DFT results

Compound; Space group; System; Functional; Result
Pd2SbTe; P-6m2; -; r2SCAN; "principal EFG component V_zz at the Pd site -3.46 ×10²¹ V/m²; η of the EFG at Pd 0.00; magnitude of the Pd quadrupole coupling constant 55.2 MHz; highest Pd NQR frequency 16.6 MHz; principal EFG component V_zz at the Sb site 10.3 ×10²¹ V/m²; η of the EFG at Sb 0.00"
K10Be4O9 (potassium beryllium oxide); P-1; -; r2SCAN; "m_e* at 18° from the (010) plane normal 0.45 m0; electron effective mass at 15° from [10−1] 0.48 m0; electron effective mass at 29° from [1−10] 0.51 m0"
CrSeS; P63mc; -; r2SCAN+rVV10; "principal EFG component V_zz at the S site -5.46 ×10²¹ V/m²; η of the EFG at S 0.06; magnitude of the S quadrupole coupling constant 9.16 MHz; highest S NQR frequency 4.58 MHz"
Na3Pb2NpSe6 (sodium lead neptunium selenide); C2/m; 237Np Mössbauer spectrum; r2SCAN+rVV10; Np IS vs. NpAl2 -8 mm/s